Computed values

Crystal, Symmetry, Case, Theory, Result
orthorhombic B3NP2, No. 44, -, DFT (r2SCAN), calculated Eg 0.90 eV
monoclinic MoReSe4, No. 8, "nanosheet, 2 layers thick", PBE+D3(BJ), average distance from each atom to its closest neighbor 2.514 Å; separation of the outermost nuclei along the surface normal 9.986 Å; mean spacing of neighbouring layers 6.409 Å
Rb2NiTe2, Immm, -, DFT (PBE), average volume per atom 34.9 Å^3/atom
tetragonal SrAu2As2, No. 129, "(1 0 0) surface, d_slab = 9.0 Å", DFT (PBEsol), average DOS within approximately ±0.2 eV of the Fermi level 0.412 states/eV per atom
monoclinic CdPbO2, No. 11, "(0 1 0) surface, d_slab = 4.0 Å", HSE06@PBE, E_vac − E_VBM 5.97 eV
Na2HCl, -, "(11-20) film, about 7 Å thick ({110} on the underlying cubic axes), with I for the outermost Cl", HSEsol, calculated lowest direct bandgap 4.397 eV
HfTi3N4, R-3m, "neutral Ti vacancy (site 2 of 2), 32-atom cell", DFT (r2SCAN), average outward displacement of the defect's nearest neighbors 0.085 Å; greatest distance moved by any host atom 0.086 Å
normal spinel Mg2SnO4, No. 227, "neutral interstitial H, 28-atom supercell", DFT (PBEsol), greatest distance moved by any host atom 0.269 Å
HfZr3N4, I4/mmm, "neutral Zr-on-Hf antisite, 32-atom cell", DFT (PBE), average outward displacement of the defect's nearest neighbors 0.038 Å; greatest distance moved by any host atom 0.040 Å
In5GaPAs5, Cm, -, DFT (PBE), enthalpy of formation -0.25 eV/atom
cubic Pt2Cd3Ga, No. 224, -, PET-OMAD-S (machine-learned potential), enthalpy of formation -0.23 eV/atom
orthorhombic TaNbN2, No. 38, "(1 0 0) surface, d_slab = 7.4 Å", SCAN, calculated Eg 0.00 eV